Computed values

one-shot HSE06 on r²SCAN+rVV10 orbitals and geometries gives a free-standing Hf0.5Zr0.5O2 slab (parent phase: antipolar orthorhombic Pbca, orientation: (001), cation layers: 6) (indexed on a 10.0 × 5.2 × 5.1 Å cell, Hf and Zr in alternate planes, bare, doped with 1 Sr for Hf and 1 O vacancy per 53 Å² cell, dopants in the outermost cation layer) (remark: the same calculation in r2SCAN+rVV10 missed its lab check; the doped film is only metastable with the dopants in the middle; includes a rearrangement of a face with the dopants in the middle) a segregation energy from the film center, negative if favorable of -1.940 eV per Sr.
r²SCAN on r²SCAN+rVV10 geometries gives a freestanding anatase-phase (I41/amd) TiO2 nanosheet with (101) faces and 6 cation layers (2×1 cell, bare, doped with 1 Sr for Ti and 1 O vacancy per 39 Å² cell, dopants in the outermost cation layer) (remark: the same calculation in r2SCAN+rVV10 missed its lab check; includes a lasting rearrangement of the host) a segregation energy from the film center, negative if favorable of -1.376 eV per Sr.
one-shot HSE06 on r²SCAN+rVV10 orbitals and geometries gives a free-standing (010) film of 6 cation layers cut from polar orthorhombic (Pca21) ZrO2 (polar axis c, 2×1 cell, bare, doped with 1 Sr for Zr and 1 O vacancy per 54 Å² cell, dopants in the outermost cation layer) (remark: the same calculation in r2SCAN+rVV10 missed its lab check; includes a rearrangement of a face with the dopants in the middle) a segregation energy from the film center, negative if favorable of -0.821 eV per Sr.